| Formula | Case | Functional | Remark | Charge state of the defect when the electrode sets the Fermi level [e] | ΔN<sub>Bader</sub> of the electrode due to the defect (positive for electrons gained) | Smallest Hf-Hf separation across the vacancy [Å] |
|---|---|---|---|---|---|---|
| an O vacancy in a stack of amorphous HfO2 between TiN(001) electrodes | 6.2 Å from the electrode's outer plane at interface 1, in the amorphous HfO2, at a site bonded to 3 Hf, 8.6×10¹³ per cm² | r²SCAN | one site in one model | 2 | 0.85 | 3.14 |